Simulation summary

monoclinic HfO₂, vanadium dopant on a Hf site, charge +2, spin 1/2, about C1 symmetry, nucleus: Hf with 7 O at 2.02 to 2.21 Å, 2.19 Å from the atom with the most spin by DD-PBE0 on HSE06 geometries (remark: hardly checked against measurements for such a metal; a lower, rearranged state exists; the isotropic part lacks core polarization) => ¹⁷⁷Hf Fermi contact hyperfine interaction -15.6 MHz, ¹⁷⁷Hf anisotropic hyperfine parameter b (A∥ = a + 2b) -0.64 MHz